DFT results

unsupported 8-cation-layer (101) slab cleaved from ferroelectric o-ZrO2 (Pca21), polar axis [001], adsorbates: Cl⁻ (positive face) and H⁺ (negative face), 1 each per 37 Å²
functional: r2SCAN+rVV10
remark: the same calculation in HSE06 missed its lab check; sensitive to the arrangement of H; the k-mesh can miss a band edge
IP (bulk VBM, P⁺ surface): 7.30 eV
bulk-referenced ionization potential of the negatively polarized surface: 6.15 eV

beta-Si3N4, v_Si, total spin moment of 1 μB in the -3 charge state and 0 μB in the -4 charge state
functional: HISS
remark: an unsure charge correction
ΔQ (-3/-4): 1.19 amu^½ Å
peak atomic displacement for the -3/-4 charge-state pair: 0.14 Å

L12 Ga3Sc [Pm-3m], single-crystalline, (001) top surface, I ∥ [100], specularity parameter p = 0 at all surfaces
functional: r2SCAN + a Boltzmann size-effect model
remark: not checked against measurements; its bulk resistivity comes from a calculation that missed its lab check
resistivity at 295 K for a film thickness of 5 nm: 21.7 μΩ·cm
resistivity at 295 K for a film thickness of 10 nm: 17.3 μΩ·cm
resistivity at 295 K for a film thickness of 20 nm: 14.9 μΩ·cm

Ir(111), with a quarter layer of O in fcc hollows (2×2), Cl atom (in CH3Cl2Si; bonded to Si, and to Ir of the surface) of reacted SiMeCl3 (split into CH3Cl2Si (on Ir and O) and Cl (on Ir)), coverage 0.98 per nm²
functional: r2SCAN+rVV10
remark: other products may be lower
bonded Cl–Si distance: 2.16 Å
adsorbate–surface Cl–Ir bond length: 2.48 Å
perpendicular height above the outermost heavy atom of the adsorbate-free substrate: 1.3 Å